monoclinic W2V2Si3Ge (Pm), on the lattice of W2Ti2Si3Ge / WC / density of states within about 0.2 eV of the Fermi level: 0.729 states/eV per atom
rhombohedral CaPd2Sb (R-3m), on the lattice of SrPd2Sb / WC / density of states within about 0.2 eV of the Fermi level: 0.438 states/eV per atom / mean Fermi velocity: 6.233 10⁵ m/s
Cu3Zn (P-6m2) / optB86b-vdW / density of states within about 0.2 eV of the Fermi level: 0.303 states/eV per atom / mean Fermi velocity: 9.874 10⁵ m/s
cubic Sr3ZnO (Pm-3m), on the lattice of Ca3ZnO / DFT-LDA / density of states within about 0.2 eV of the Fermi level: 0.794 states/eV per atom
tetragonal CaRuSn (P4/nmm) / rev-vdW-DF2 / density of states within about 0.2 eV of the Fermi level: 0.447 states/eV per atom
orthorhombic Nb3B4 (Immm) / HSE12s / density of states within about 0.2 eV of the Fermi level: 0.240 states/eV per atom
LuRuSn (P4/nmm) / rev-vdW-DF2 / density of states within about 0.2 eV of the Fermi level: 0.680 states/eV per atom
tetragonal ZrMoZn6 (P4/mmm) / DFT-LDA / density of states within about 0.2 eV of the Fermi level: 0.667 states/eV per atom